Calculated properties

According to r2SCAN+DMFT at 600 K with no U on the anions, paramagnetic, from the conductivity under 0.5 eV, K2NiF4-type Ba2RuO4 (I4/mmm) has a plasma energy of the conductivity under 0.5 eV by DMFT of 2.54 eV.

According to r2SCAN+DMFT at 600 K with a fixed double counting, paramagnetic, from the conductivity under 0.5 eV, tau-boride Co$_{21}$Nb$_2$B$_6$ has a plasma energy of the conductivity under 0.5 eV by DMFT of 4.66 eV.

At the r2SCAN+DMFT at 600 K with no U on the anions and a fixed double counting, paramagnetic, from the conductivity under 0.5 eV level, Ti$_2$CoSe$_4$ (C2/m) shows a plasma energy of the conductivity under 0.5 eV by DMFT of 2.53 eV.

According to r2SCAN+DMFT at 600 K with a fixed double counting, paramagnetic, from the conductivity under 0.5 eV, FeMnLaSi$_2$ (P4/nmm) (double counting: fixed, bands: r2scan, kelvin: 600, wavelength: 5000) has a plasma energy of the conductivity under 0.5 eV by DMFT of 3.20 eV.

At the r2SCAN+DMFT at 600 K with no U on the anions, paramagnetic, from the conductivity under 0.5 eV level, Ti$_3$Hf$_2$N$_4$ (P$\bar{3}$m1) shows a plasma energy of the conductivity under 0.5 eV by DMFT of 5.04 eV.

At the r2SCAN+DMFT at 600 K with a fixed double counting, paramagnetic, from the conductivity under 0.5 eV level, Fe$_2$HoB$_2$ (I4/mmm) shows a plasma energy of the conductivity under 0.5 eV by DMFT of 4.05 eV.

According to PBEsol+DMFT at 600 K with a U on the anions, paramagnetic, from the conductivity under 0.5 eV, BiFeO4 (I41md) (double counting: following, bands: pbesol, kelvin: 600, wavelength: 633) (remark: as a metal, which may be false) has a plasma energy of the conductivity under 0.5 eV by DMFT of 0.72 eV.

According to r2SCAN+DMFT at 600 K with a fixed double counting, paramagnetic, from the conductivity under 0.5 eV, CsCl-type CoTi has a plasma energy of the conductivity under 0.5 eV by DMFT of 5.13 eV.